Calculated properties

We ran TASK on Bi substituting for Ti in Sc2MnTiO6 in R3 (1 in 4) and found that its net spin moment of the cell is 19 μB and its largest spin moment on one atom is 4.548 μB.